How well do first-principles methods describe Tm2S3 (Pnma)?

Density
- experiment: 6.83 g/cm³ (III, Sb2S3 type, single crystal, directly measured density)
- calculated, r2SCAN+rVV10: 7.09 g/cm³
- calculated, DFT-r2SCAN: 7 g/cm³
- calculated, HSE06+D3: 7.34 g/cm³
- calculated, r2SCANh: 7.02 g/cm³
- calculated, DFT-HSE06: 7.02 g/cm³